Calculated properties

| formula | symmetry | system | functional | remark | result |
|---|---|---|---|---|---|
| PbCd<sub>2</sub>ZnSe<sub>4</sub>(010) surface | Cm | t<sub>film</sub> = 8.5 Å | hybrid DFT (HSE06) | - | γ<sub>surf</sub> 0.15 J/m2 |
| Mg5Zn4Al4 | I4/m | (101) surface, 11.3 Å film | SOGGA | - | electron work function 3.86 eV |
| Mg<sub>4</sub>RhAu<sub>2</sub>Ag(11-20) surface | R-3m | t<sub>film</sub> = 11.3 Å | DFT (PBEsol) | - | N(E) within ~0.2 eV of E<sub>F</sub> 0.382 states/eV per atom |
| La<sub>3</sub>Ag<sub>2</sub>Zn | P4/mmm | - | r2SCAN+SOC | doubtful: it includes the strain energy of another functional's geometry | formation energy per atom -0.30 eV atom⁻¹ |